Simulation summary

CsO3Cl in R3m, no. 160
functional: SCAN
calculated band gap: 5.9 eV

Pb3Ag2Zn2P4 in P-3m1
functional: TPSS
calculated band gap: 0.0 eV